Y₆WO₁₂ (yttrium tungsten oxide) (R3̄, no. 148) by MN15-L → calculated band gap 3.81 eV
TiVCr₂N₄ (titanium vanadium chromium nitride) (Pmmm, no. 47), at 6 GPa by DFT-LDA → density of states within about 0.2 eV of the Fermi level 0.605 states/eV per atom, spin polarisation near the Fermi level 3.84 %, largest spin moment on one atom 2.028 μB
WTiMo₂Te₈ (tungsten titanium molybdenum telluride) (Imm2, no. 44), uniaxial [010] strain of +2.4% by optPBE-vdW → density of states within about 0.4 eV of the Fermi level 0.490 states/eV per atom
intermetallic WAu₄ (R3̄m, no. 166) by OFR2 → density of states within about 0.2 eV of the Fermi level 0.505 states/eV per atom